Simulation summary

rock-salt MgO, B_Mg–B_Mg center, charge -1, spin 1/2, about C2v symmetry, nucleus: Mg with 6 O at 2.03 to 2.18 Å, 2.67 Å from the atom with the most spin, mean of 4 alike by PBEsol on HSE06 geometries → e²qQ/h for ²⁵Mg 5.40 MHz, net unpaired spin inside the atomic Voronoi polyhedron 0.004 electrons
cubic In2O3, N_O–Mg_In center, charge +1, spin 1/2, on the In site with 6 O at a mean 2.19 Å, about C1 symmetry, nucleus: Mg with 5 O at 2.02 to 2.12 Å and 1 N at 2.34 Å, part of the defect, 2.34 Å from the atom with the most spin by hybrid DFT (HSE06) → e²qQ/h for ²⁵Mg 11.1 MHz, EFG asymmetry parameter η 0.56, net unpaired spin inside the atomic Voronoi polyhedron 0.011 electrons, s contribution to the site's PAW-sphere spin magnetisation -0.002 electrons, d-orbital spin population in the atom's PAW sphere 0.002 electrons
4H-SiC in P63mc, Mg_Si–Be_Si center, 4H polytype, charge 0, spin 1, on the hexagonal site of Si and the hexagonal site of Si, about C1 symmetry, nucleus: Mg with 4 C at 2.13 to 2.16 Å, part of the defect, 2.13 Å from the atom with the most spin by r2SCAN on HSE06 geometries (remark: may be spin-contaminated) → e²qQ/h for ²⁵Mg -3.34 MHz, net unpaired spin inside the atomic Voronoi polyhedron 0.123 electrons